First-principles data

PBEsol gives Ge₂SSe in Pmn2₁ a harmonic mean of the directional hole effective masses of 0.299 m₀.
PBE predicts that InGaY₂N₄ in P4̄2m has a harmonic mean of the directional hole effective masses of 1.742 m₀, a polycrystalline shear modulus in the Voigt-Reuss-Hill approximation of 36.22 GPa, an isotropic Young's modulus in the Voigt–Reuss–Hill (VRH) scheme of 98.68 GPa, a C11 of 151.3 GPa and a C12 of 107.2 GPa.
PBEsol gives CdAl₂O₄ in I4̄ (under 4 GPa pressure) (remark: doubtful) a harmonic mean of the directional hole effective masses of 8.505 m₀.
AM05 gives Mg₂ZrTiO₆ in P4/mmm (remark: doubtful) a harmonic mean of the directional hole effective masses of 1.615 m₀.
PBE gives ScGaP₂O₈ in P4̄ (-1% (001) biaxial strain) (remark: doubtful) a harmonic mean of the directional hole effective masses of 6.155 m₀.
PBEsol gives TiGe2O6 in C2 (on the lattice of TiSi2O6) (remark: doubtful) a harmonic mean of the directional hole effective masses of 3.736 m₀.
GLLB-SC predicts that Mg₂CdCaSe₄ in Cm (+2% (001) biaxial strain) has a harmonic mean of the directional hole effective masses of 0.901 m₀.
rev-vdW-DF2 gives β-Pb₃P₂O₈ (+2% (112̄0) biaxial strain) (remark: doubtful) a harmonic mean of the directional hole effective masses of 1.748 m₀.
LDA gives GaAl₃P₃As in R3m (+2.4% axial strain in the [0001] direction) a harmonic mean of the directional hole effective masses of 0.289 m₀, a strain-induced change in total energy of 5.375 meV per atom and a uniaxial stress σ (positive in tension) of 3.539 GPa.
PBEsol+D3 predicts that CdZn₂Te₃ in P3m1 (-1% axial strain in the [11̄00] direction) has a harmonic mean of the directional hole effective masses of 0.159 m₀.
PBEsol gives ScYSi2O7 in C2 (remark: doubtful) a harmonic mean of the directional hole effective masses of 2.328 m₀.
WC gives Sr₂ScNbO₆ in Amm2 (remark: doubtful) a harmonic mean of the directional hole effective masses of 1.429 m₀.
PBE+D4 predicts that Mg3ZnO4 in P3m1 (+3% biaxial strain in the (11-20) plane) has a harmonic mean of the directional hole effective masses of 1.024 m₀.
PBEsol gives SnGe₂SiO₈ in C2/m (-0.5% (001) biaxial strain) a harmonic mean of the directional hole effective masses of 1.361 m₀, a strain-induced change in total energy of 0.664 meV per atom and a mean in-plane stress (negative in compression) of -1.921 GPa.
WC predicts that ZrHfO₄ in P4̄m2 (remark: doubtful) has a harmonic mean of the directional hole effective masses of 1.242 m₀.
PBEsol+D3 gives KO₃Br in R3m (-1% (0001) biaxial strain) (remark: doubtful: it relaxed to a cell whose proportions differ from the given one's by over 8%) a harmonic mean of the directional hole effective masses of 1.075 m₀, a strain-induced change in total energy of 0.634 meV per atom and a mean in-plane stress (negative in compression) of -0.662 GPa.
BLYP gives SrPbTi₂O₆ in I4̄2m (remark: doubtful) a harmonic mean of the directional hole effective masses of 1.093 m₀.
revPBE+D3(BJ) gives GaAl₂N₃ in P6₃mc ([11̄00]–[0001] shear strain: +1.8%) a harmonic mean of the directional hole effective masses of 0.781 m₀.
rev-vdW-DF2 gives InCrBr₃ in P2₁/c (remark: doubtful: the gap is so narrow that the bands may be inverted) a harmonic mean of the directional hole effective masses of 1.499 m₀.
PBE+D3(BJ) predicts that calcite LuBO3 in R-3c (-1% biaxial strain in the (0001) plane) has a harmonic mean of the directional hole effective masses of 1.311 m₀, a strain-induced change in total energy of 2.142 meV per atom and a mean in-plane stress (negative in compression) of -2.815 GPa.
PBEsol predicts that Cd2HgF6 in P-3m1 (+3% biaxial strain in the (0001) plane, other dimensions held) has a harmonic mean of the directional hole effective masses of 7.137 m₀, a strain-induced change in total energy of 13.88 meV per atom and a mean in-plane stress (negative in compression) of 5.607 GPa.
r2SCAN gives Pb₈Cd₂S₅Te₅ in Cm (-2% axial strain in the [100] direction) (remark: doubtful) a harmonic mean of the directional hole effective masses of 0.507 m₀.
PBEsol predicts that GaAl₆Sb₇ in I4̄m2 has a harmonic mean of the directional hole effective masses of 0.154 m₀.
mBJ predicts that KBiTi₂O₆ in P4/mmm (in the KBiZr₂O₆ lattice) (remark: doubtful) has a harmonic mean of the directional hole effective masses of 1.942 m₀.